Computed values

ωB97X-D3(BJ) run on gas-phase reaction Al(CH3CH(CH3)O)(CH3)2 + SiF(OSiH3)3 → Al(CH3CH(CH3)O)(CH3)F + Si(CH3)(OSiH3)3, second reactant: a molecular model of a fluoride; surface modeled: silica finished: Al-F distance (new bond, first product) = 1.66 Å, first-product Mayer bond order for the newly created Al–F bond = 1.05, Hirshfeld charge q(Al) in the first product = 0.67 e, r(Si–C) for the bond formed in the second product = 1.84 Å, Mayer bond order (MBO) of the newly formed Si–C bond in the second product = 1.22, Hirshfeld charge of the reaction-site Si atom in the second product = 0.57 e
ωB97X-V run on gas-phase ligand-exchange TS for RuHF4 + AlH3 → RuH2F3 + AlH2F, S = 3/2 finished: r(Al–F) for the bond being formed = 1.73 Å, Mayer bond order of the forming Al-F bond = 0.73
ωB97X-D3(BJ) run on the product complex of the gas-phase ligand exchange PtHF5 + AlH3 → PtH2F4 + AlH2F, triplet finished: d(Al–F) for the bond formed by the reaction = 1.75 Å, Mayer bond order of the new Al–F bond made by the reaction = 0.77
ωB97X-D3(BJ) run on reactant-side complex (gas-phase ligand exchange, W(CH3)2F4 + Al(CH3)3 → W(CH3)3F3 + Al(CH3)2F), spin-zero state finished: d(Al–F) for the bond formed by the reaction = 1.97 Å, Mayer bond order of the new Al–F bond made by the reaction = 0.32